{"compound": "AlGa5Zn6", "space_group": "C2/m, #12", "method": "r2SCAN", "electrons per atom (filled shells, Al 3p)": 2.6, "band centre from the Fermi level (filled shells, Al 3p) [eV]": -4.29}
{"compound": "InAsSe", "space_group": "Pnma, #62", "method": "r2SCAN", "r2SCAN gap without the coupling [eV]": 0.94}